DFT results

When an ordered monolayer of the phosphonic acid C10H6F17O3P (R-PO(OH)2 → RPO3H* + H*, R = 1H,1H,2H,2H-perfluorodecyl, H* on a surface anion) on adsorbate-free wurtzite-structure ZnO(10-10) (1.99 molecules per nm², 1 per cell) is calculated with rev-vdW-DF2, the total number of gauche linkages in the tails is 0 per cell, the mean number of surface anchoring bonds is 2 per molecule and the average O–Zn bond length (molecule–surface) is 1.96 angstrom. We ran rev-vdW-DF2 on an ordered monolayer of the amine C12H27N (R-NH2 → RNH2*, R = dodecyl) on (001) face of bare monoclinic ZrO<sub>2</sub> (3.73 molecules per nm², 1 per cell) and found that its total number of gauche linkages in the tails is 0 per cell, its mean number of surface anchoring bonds is 1 per molecule and its adsorbate–substrate bond distance r(N–Zr) is 2.40 angstrom. When an ordered monolayer of the amine C4H11N (R-NH2 → RNH2*, R = butyl) on bare α-Al2O3(1-102) (2.74 molecules per nm², 2 per cell) is calculated with rev-vdW-DF2, the total number of gauche linkages in the tails is 0 per cell, the mean number of surface anchoring bonds is 1 per molecule and the average N–Al bond length (molecule–surface) is 2.02 angstrom. When an ordered monolayer of the thiol C11H25NS (R-SH → RS* + ½ H2, R = 11-aminoundecyl) on clean Ni(111) (5.5 molecules per nm², 2 per cell) is calculated with rev-vdW-DF2, the total number of gauche linkages in the tails is 0 per cell, the mean number of surface anchoring bonds is 3 per molecule and the average S–Ni bond length (molecule–surface) is 2.28 angstrom. When an ordered monolayer of the amine C8H19N (R-NH2 → RNH2*, R = octyl) on bare Pt(111) (3.75 molecules per nm², 1 per cell) is calculated with rev-vdW-DF2, the total number of gauche linkages in the tails is 0 per cell, the mean number of surface anchoring bonds is 1 per molecule and the adsorbate–substrate bond distance r(N–Pt) is 2.15 angstrom. When an ordered monolayer of the carboxylic acid C19H38O2 (R-COOH → RCOO* + H*, R = octadecyl, H* on a surface anion) on pristine (0001) surface of hexagonal La<sub>2</sub>O<sub>3</sub> (4.99 molecules per nm², 2 per cell) is calculated with rev-vdW-DF2 (remark: includes a rearrangement of the surface), the total number of gauche linkages in the tails is 0 per cell, the mean number of surface anchoring bonds is 4 per molecule and the average O–La bond length (molecule–surface) is 2.74 angstrom.